Crystal & Space group & System & Theory & Remark & Formation energy [eV] \\
\hline
monoclinic Si5C3Ge2 & No. 5 & neutral missing C atom (site 1 of 2), relative to the pure elements, supercell of 30 atoms & PBE & doubtful: it includes the strain energy of another functional's geometry & 2.15 \\
InGaAlSb3 & P1 & neutral Ga-on-In antisite (site 2 of 2), 24-atom cell, from the pure elements & PBE & doubtful: it includes the strain energy of another functional's geometry & -0.26 \\
monoclinic Zn4CdS5 & No. 8 & neutral missing Zn atom (site 4 of 4), relative to the pure elements, supercell of 30 atoms & MACE-MPA-0+D3(BJ) (machine-learned potential) & - & 3.96 \\
HfZrH4 & Imma & neutral H vacancy (next to 6 H, 3 Hf and 1 Zr), 24-atom cell, from the pure elements & r²SCAN & - & 0.77 \\
orthorhombic Ti4CN3 & No. 65 & neutral C on the N site (site 1 of 2), relative to the pure elements, supercell of 32 atoms & AM05 & doubtful: it includes the strain energy of another functional's geometry & 1.69 \\
tetragonal Zn2Mg6BN & No. 123 & neutral missing B atom, relative to the pure elements, supercell of 40 atoms & PBEsol & doubtful: it includes the strain energy of another functional's geometry & -1.85 \\
monoclinic NaK4Cl5 & No. 12 & neutral Li interstitial defect, relative to the pure elements, supercell of 30 atoms & r²SCAN & doubtful: it includes the strain energy of another functional's geometry & 2.01 \\
NbMo3S8 & P-6m2 & neutral S vacancy (site 4 of 4), 36-atom cell, from the pure elements & PET-OMat-S (machine-learned potential) & doubtful: it includes the strain energy of another functional's geometry & 2.05 \\
jadeite (NaAlSi2O6) & C2/c & neutral Al vacancy, 40-atom cell, from the pure elements & PBEsol & - & 13.44 \\
calcite-type GaBO3 & - & neutral Li interstitial defect, relative to the pure elements, supercell of 40 atoms & PET-OMat-S (machine-learned potential) & - & 0.25 \\
trigonal Zn6S5Se & No. 156 & neutral missing S atom (site 4 of 5), relative to the pure elements, supercell of 36 atoms & PBE & doubtful: it includes the strain energy of another functional's geometry & 3.21 \\
monoclinic GeSi3 & No. 11 & neutral Si interstitial, in the germanium-rich limit, using a cell of 32 atoms & MACE-MPA-0 (machine-learned potential) & - & 2.66 \\
rutile-type ZrO2 & - & neutral N interstitial defect, in the oxygen-rich limit, using a cell of 24 atoms & PBE & - & 4.37 \\
orthorhombic CuAuNa6O4 & No. 65 & neutral missing Na atom (site 2 of 4), relative to the pure elements, supercell of 48 atoms & SevenNet-0 (machine-learned potential) & - & 2.06 \\
La5Sb3 & P63/mcm & neutral La interstitial, 32-atom cell, La-rich & PET-OMat-S (machine-learned potential) & - & 1.19 \\
epsilon-CoSi & - & neutral B interstitial defect, in the cobalt-rich limit, using a cell of 32 atoms & LDA & doubtful: it includes the strain energy of another functional's geometry & 2.51 \\
In3Ga2As5 & Cm & neutral As vacancy (next to 3 Ga and 1 In), 30-atom cell, from the pure elements & r²SCAN & - & 3.19 \\
ZrTiNO & R3m & neutral Ti-on-Zr antisite, 28-atom cell, from the pure elements & SevenNet-0 (machine-learned potential) & - & -0.35 \\
WMoTe4 & P-6m2 & neutral Te vacancy (next to 3 Mo), 24-atom cell, from the pure elements & LDA & doubtful: it includes the strain energy of another functional's geometry & 3.23 \\
CuPt-ordered Ga2PAs & No. 160 & neutral P on the As site, relative to the pure elements, supercell of 28 atoms & MACE-MPA-0 (machine-learned potential) & - & -0.20 \\
rhombohedral BiSc2LaO6 & No. 146 & neutral missing O atom (3-fold site), relative to the pure elements, supercell of 30 atoms & revPBE & doubtful: it includes the strain energy of another functional's geometry & 4.61 \\
hexagonal WMoS4 & No. 187 & neutral S on the Mo site, relative to the pure elements, supercell of 24 atoms & PBE+D3(BJ) & - & 5.90 \\
zinc blende ZnS & - & neutral H interstitial defect, in the zinc-rich limit, using a cell of 32 atoms & LDA & - & 2.36 \\
monoclinic Ge5Si & No. 8 & neutral missing Si atom, +1% biaxial (001) strain, 30-atom supercell, Si-rich conditions & PET-OMAD-S (machine-learned potential) & - & 2.22 \\